Crystal & Space group & Method & Bulk elastic modulus [GPa] \\
\hline
Ra2SmBiO6 & Fm-3m & DFT-r2SCAN & 123 \\